DFT results

HCOOH on (CH<sub>3</sub>)<sub>3</sub>CN/Mo(321) at a precoverage of 3.0 (CH<sub>3</sub>)<sub>3</sub>CN/nm², in-plane cell area 1.67 nm² by rev-vdW-DF2 (remark: the layer rearranges into a lower form than its reference; the search may have missed a lower arrangement of the layer) → shortest O–Mo bond length between adsorbate and surface 2.17 Å, shortest C–Mo bond length between adsorbate and surface 2.31 Å, length of the longest O-C bond within the adsorbed species 1.46 Å, intra-adsorbate C–H bond length 1.10 Å, intra-adsorbate O–H bond length 0.99 Å